DFT results

adsorbate-free W(110), surface W atom (bonded to H and 10 W, and to C and Al of the adsorbate; 0.1 Å above the adsorbate-free surface's top heavy atom) beside intact adsorbed AlMe3, surface coverage 0.88 nm⁻² | RPBE ΔSCF on r2SCAN+rVV10 geometries (remark: its lab check passed, but had no case like this; at best metastable, as a reacted form is lower) | EB(W 4f7/2) (EF = 0, calibrated to one experimental line): 31.28 eV | W 4f7/2 core-level shift with respect to the substrate line: -0.12 eV